Within ωB97M-V/SMD//B3LYP-D4 with 12 explicit outer waters, the aqueous species Cu(C2H8N2)(OH)(H2O)2⁺ (square pyramidal, doublet, ligand bound by 2 amine N; ligand, in any protonation state: ethylenediamine) is found to have a sum of IAO charges on the outer-shell water molecules of 0.06 e.
Within ωB97M-V/SMD//B3LYP-D4 with 12 explicit outer waters, [Ru(CH4N2O)(H2O)5]³⁺(aq) (octahedral, doublet, ligand bound by 1 carbonyl O; ligand, in any protonation state: urea) is found to have a sum of IAO charges on the outer-shell water molecules of 0.81 e.